First-principles data

Crystal, Symmetry, Functional, N(E) within ~0.4 eV of E_F [states/eV per atom]
ordered Hf2Sn0.5Ge0.5, "P4/mcc, No. 124", LDA, 0.509
TaW7, "P4/mmm, No. 123", HSE06, 0.291